Calculated properties

Li2CO3 [C2/m] / r²SCAN / mean electron effective mass: 2.06 m_e
Sn3Si5 [C2/c] / PW91 / mean electron effective mass: 0.15 m_e
GaAlAsSb [No. 160] / revPBE / volume: 27.7 Å³/atom
Ge3Si11 [Imm2], +3% uniaxial strain along [100] / GFN1-xTB (tight binding) / theoretical band gap: 0.21 eV
PbNi2O3 [Cmmm], at 6 GPa / WC / theoretical band gap: 0.00 eV
FeNiN [No. 123], (001) in-plane biaxial strain of +1% / PBE / volume: 9.9 Å³/atom
ScTaInC [P-3m1], P3m1 order with 0% unlike pairs / PET-MAD-S 1.6 (machine-learned potential) / energy relative to the P-6m2 order with 33% unlike pairs: 49.34 meV/atom
merenskyite (palladium ditelluride), under 1.5 GPa pressure / PBE / lowest optical phonon at the zone centre (negative if imaginary): 74.04 cm⁻¹
Ruddlesden-Popper barium orthoplumbate [No. 139], under 15 GPa pressure / PBE / change in volume: -12.17 %
SnSi3C2Ge2 [No. 6], under +4.5% shear between [001] and [010] / PBE / density of states within about 0.2 eV of the Fermi level: 0.258 states/eV per atom / energy relative to the unstrained cell: 3.961 meV/atom / shear stress: 1.780 GPa
SnGeSeTe [No. 6] / LDA / theoretical band gap: 0.24 eV
NaLuNi6O8 [No. 1] / PBE+U / volume: 10.7 Å³/atom
Pb2SeTe [No. 156], at the lattice parameters of Hg2SeTe / vdW-DF-C09 (remark: without LO-TO splitting) / highest zone-center phonon frequency: 140 cm-1
Mn5FeSn2 [No. 38] / LDA (VWN) / net magnetic moment: 2.21 μB/atom
In4ClI3 [P3m1] / MACE-MPA-0+D3(BJ) (machine-learned potential) / formation energy: -0.66 eV/atom
Sr2ZrSnO6 [No. 123] / LDA / theoretical smallest direct gap: 3.204 eV
Pt3PdGeSi3 [No. 6], uniaxial [100] strain of +2% / LAK / density of states within about 0.2 eV of the Fermi level: 0.224 states/eV per atom
zinc silicon nitride (ZnSiN2) [No. 160] / PET-OMAD-S+D3(BJ) (machine-learned potential) / bulk modulus: 191 GPa
4H-copper [No. 194] / PBE / density of states within about 0.2 eV of the Fermi level: 0.314 states/eV per atom / mean Fermi velocity: 9.783 10⁵ m/s
CdSiN2 [No. 160] / MACE-MPA-0 (machine-learned potential) / lowest optical phonon at the zone centre (negative if imaginary): 118.9 cm⁻¹
W2MoO9 [No. 65] / PBE / volume: 14.0 Å³/atom
Ca2SrPBi [No. 123] / LDA / shear modulus (Hill average): 24.65 GPa / Young's modulus (Hill average): 61.99 GPa / elastic constant C11: 88.40 GPa / elastic constant C12: 31.88 GPa / elastic constant C13: 12.95 GPa / elastic constant C33: 91.60 GPa
Sc2InAlO6 [No. 146], (0001)-plane biaxial strain: +2%, cell clamped out of plane / mBJ (remark: doubtful) / hole mass (harmonic mean over directions): 2.132 m_e
B4NPAs2 [Pmm2], at 3 GPa / LDA / volume: 13.2 Å³/atom
silicon-I / PET-OMAD-S (machine-learned potential) / Vickers hardness (empirical estimate): 7.660 GPa / longitudinal speed of sound in a polycrystal: 8.177 km/s / transverse speed of sound in a polycrystal: 4.671 km/s / elastic Debye temperature: 568.7 K; vs measured: Knoop hardness 1150 kgf/mm², or 11.28 GPa (diamond, 300 K), longitudinal speed of sound 8.4 km/s (298 K), transverse speed of sound 5.84 km/s (approximate, anisotropic), Debye temperature 649 K (0 K, from elastic constants)
rhombohedral iron trifluoride / PBEsol (remark: doubtful) / mean electron effective mass: 5.15 m_e
Cd3Mn2Te5 [No. 166], uniaxial [11-20] strain of +2.25% / MACE-MPA-0 (machine-learned potential) (remark: not the ground state) / energy relative to the unstrained cell: 1.937 meV/atom / uniaxial stress, positive in tension: 1.000 GPa
zinc-blende GaN [F-43m] / r2SCAN+D3(BJ) / energy relative to the wurtzite structure: 8.72 meV/atom
InGaNAs [No. 160] / PBE (remark: doubtful: the k-mesh, or the interpolation on it, may be too coarse) / density of states within about 0.2 eV of the Fermi level: 0.109 states/eV per atom
RuCo2 [No. 12] / PBE / density: 10.18 g/cm³ / mean distance to the nearest neighbour: 2.517 Å / lattice constant a: 11.08 Å / lattice constant b: 2.585 Å / lattice constant c: 5.114 Å / β of the conventional cell: 102.8 °
BaCd4La [No. 216] / PET-MAD-S 1.6 (machine-learned potential) / volume: 27.4 Å³/atom
CoCuAl4 [No. 123] / PBEsol / formation energy: -0.22 eV/atom